DFT results

| Compound | Space group | Functional | Result |
|---|---|---|---|
| MgCuAsSe4 | I-4 | an independent-particle absorption spectrum (r²SCAN+rVV10, shifted to HSE06's gap) | photovoltaic efficiency limit for an absorber thickness of 100 nm 25.1 %; optical birefringence at 589 nm 0.105; RI at 589 nm 3.11; theoretical absorption onset relative to the band gap 0.06 eV |
| AlCd2AgSe4 | I-42m | an independent-particle absorption spectrum (r²SCAN+rVV10, shifted to HSE06's gap) | photovoltaic efficiency limit for an absorber thickness of 100 nm 12.9 %; optical birefringence at 589 nm 0.070; RI at 589 nm 2.74; theoretical absorption onset relative to the band gap 0.13 eV |
| NbK3Se4 | Pnma | an independent-particle absorption spectrum (r²SCAN+rVV10, shifted to HSE06's gap) | photovoltaic efficiency limit for an absorber thickness of 100 nm 4.8 %; optical birefringence at 589 nm 0.070; RI at 589 nm 2.43; theoretical absorption onset relative to the band gap 0.23 eV |
| cubic CuCs2SbCl6 | - | an independent-particle absorption spectrum (r²SCAN+rVV10, shifted to HSE06's gap) | photovoltaic efficiency limit for an absorber thickness of 100 nm 3.4 %; optical birefringence at 589 nm 0.000; RI at 589 nm 2.52; theoretical absorption onset relative to the band gap 1.17 eV |
| Ge2TeS | Cm | r²SCAN with independent particles and HSE06's gap | photovoltaic efficiency limit for an absorber thickness of 100 nm 24.4 % |
| CsSiI3 | R3m | an independent-particle absorption spectrum (r²SCAN+rVV10, shifted to HSE06's gap) | photovoltaic efficiency limit for an absorber thickness of 100 nm 14.7 %; optical birefringence at 589 nm 0.488; RI at 589 nm 3.00; theoretical absorption onset relative to the band gap 0.13 eV |
| InSb2S4Cl | C2/m | an independent-particle absorption spectrum (r²SCAN+rVV10, shifted to HSE06's gap) | photovoltaic efficiency limit for an absorber thickness of 100 nm 8.8 %; optical birefringence at 589 nm 0.293; RI at 589 nm 3.47; theoretical absorption onset relative to the band gap 0.38 eV |
| BaNaAs | P-62m | r²SCAN with independent particles and HSE06's gap | photovoltaic efficiency limit for an absorber thickness of 100 nm 18.3 % |